First-principles data

r²SCAN predicts that natisite-type Li₂O₅SiTi has a shear modulus of 69 GPa and a Young's modulus of 171 GPa.

r²SCAN predicts that CSbSc₂ (P6₃/mmc, hexagonal) has a bulk modulus of 106 GPa.

HSE06 gives F₄K₂Pd (C2/m, monoclinic) a theoretical band gap of 4.26 eV.

HSEsol gives InSbTe₃ (R3m, rhombohedral) a volume of 34.2 Å³/atom.

r2SCAN, with independent particles predicts that C₂Nb₂Zr (Immm, orthorhombic) has a film's extinction coefficient k at 365 nm of 2.06 and a film's refractive index n at 365 nm of 2.79.

r²SCAN gives BeGe₂N₄Zn (Pc, monoclinic) (temperature: 300) a lattice thermal conductivity in its best direction at 300 K by the Boltzmann equation in r2SCAN of 46.16 W/(m K), a mean lattice thermal conductivity with one isotope of each element at 300 K by the Boltzmann equation in r2SCAN of 49.22 W/(m K), a share of the heat-carrying phonons' scattering that is by four-phonon collisions at 300 K by the Boltzmann equation in r2SCAN of 2.1 %, a free path beyond which half of the heat is carried at 300 K by the Boltzmann equation in r2SCAN of 256.3 nm, a lattice thermal conductivity along a at 300 K by the Boltzmann equation in r2SCAN of 41.47 W/(m K) and a lattice thermal conductivity along b at 300 K by the Boltzmann equation in r2SCAN of 45.26 W/(m K).

r²SCAN gives a (1 0 0)-oriented GeNi₄Zn₃ surface (I4/mmm, tetragonal) (spin polarization neglected) a surface energy of 1.55 J/m2.

r2SCAN+rVV10 gives In₃Sc₁₀Te₃ (P6̄2m, hexagonal) a volume of 22.9 Å³/atom.

DD-r2SCANH with spin-orbit coupling predicts that O₁₂WY₆ (R3̄, rhombohedral) has a theoretical band gap of 5.33 eV.

r²SCAN gives Ni₃Sn₅Y₂ (Cmc2₁, orthorhombic) a resistivity at 300 K of 81.4 μΩ cm.

r2SCAN+U predicts that MnO₄Ti (P2₁/c, monoclinic) has a shear modulus of 123 GPa and a Young's modulus of 315 GPa.

r²SCAN predicts that Cu₂HgS₃SeSi (Cm, monoclinic) has a theoretical band gap of 0.59 eV.

G₀W₀@r2SCAN, with spin-orbit coupling where it matters, at 300 K gives Ag₂SiTe₄Zn (I4̄, tetragonal) a density-of-states mass of the electrons by G0W0 of 0.12 mₑ.

r²SCAN predicts that HoOF (R-3m) has a shear modulus of 74 GPa and a Young's modulus of 193 GPa.

r2SCAN+rVV10, with independent particles predicts that ScZr2In (P4/mmm) has a film's extinction coefficient k at 248 nm of 1.86 and a film's refractive index n at 248 nm of 1.62.

HSE06 gives Mn2TiO4 (P4322) a theoretical band gap of 2.61 eV.